{"compound": "Ru2CoCu(11-20) surface", "space_group": "P-6m2, hexagonal", "system": "5.2 Å thick film", "method": "HSEsol", "density of states within about 0.2 eV of the Fermi level [states/eV per atom]": 0.425, "spin polarisation near the Fermi level [%]": -11.81, "largest spin moment on one atom [μB]": 2.262}
{"compound": "BaCaSb(1 0 1) surface", "space_group": "P4/nmm, tetragonal", "system": "12.9 Å thick film", "method": "DFT (LDA)", "calculated band gap [eV]": 0.00}
{"compound": "AlNbO4", "space_group": "P21212", "system": "(010) surface, 9.9 Å film", "method": "TASK", "electron affinity [eV]": 3.30}
{"compound": "LaSeO3F", "space_group": "P21/m", "system": "(001) surface, 6.7 Å film", "method": "DFT-HSE06", "ionization energy [eV]": 6.67}
{"compound": "PtAgF6", "space_group": "R-3", "system": "S substituting for F, 1 in 24", "method": "r2SCAN+SOC", "density of states within about 0.4 eV of the Fermi level [states/eV per atom]": 0.609}
{"compound": "Ag2Cr2TiSe6(10-10) surface", "space_group": "P-31m, trigonal", "system": "10.8 Å thick film", "method": "DFT-r2SCAN", "largest spin moment on one atom [μB]": 3.098}
{"compound": "inverse perovskite Sr3SnO", "method": "DFT (LDA)", "volume [Å³/atom]": 25.4}
{"compound": "Mg6Ga5N", "space_group": "R-3c, rhombohedral", "system": "neutral gallium-on-magnesium antisite, 24-atom supercell, elemental reference states", "method": "DFT-r2SCAN", "defect formation energy [eV]": 1.12}
{"compound": "Sc6RuCo", "space_group": "I4/mmm", "system": "(100) surface, 11.1 Å film", "method": "DFT-r2SCAN", "net moment [μB/atom]": 0.28}
{"compound": "SiSbSe3", "space_group": "R-3, rhombohedral", "system": "2D slab, thickness 1 layer", "method": "r2SCAN+D3(BJ)", "hole mass (harmonic mean over directions) [m_e]": 0.661}
{"compound": "ZrRhAs(10-10) surface", "space_group": "P-62m, hexagonal", "system": "17.2 Å thick film", "method": "DFT-HSE06", "remark": "doubtful: the cell's symmetry or starting geometry may have kept it from a lower structure", "density of states within about 0.2 eV of the Fermi level [states/eV per atom]": 0.352}
{"compound": "Hf3IrAu2Al3", "space_group": "P-62m, hexagonal", "method": "PET-OMAD-S (machine-learned potential)", "volume [Å³/atom]": 17.5}
{"compound": "AuCu4", "space_group": "I4/mmm, tetragonal", "method": "DFT-HSE06", "density of states within about 0.2 eV of the Fermi level [states/eV per atom]": 0.223}
{"compound": "InAu2Sb", "space_group": "Pmmn, orthorhombic", "system": "lead substituting for indium, with 25% lead", "method": "DFT-r2SCAN", "density of states within about 0.4 eV of the Fermi level [states/eV per atom]": 0.379}
{"compound": "Ho2Fe6BC3", "space_group": "P-6m2, hexagonal", "method": "PET-OMat-S (machine-learned potential)", "bulk modulus [GPa]": 240}
{"compound": "AgGaOS(0 0 1) surface", "space_group": "P2_1/c, monoclinic", "system": "11.6 Å thick film", "method": "vdW-DF2", "ionization energy [eV]": 6.26}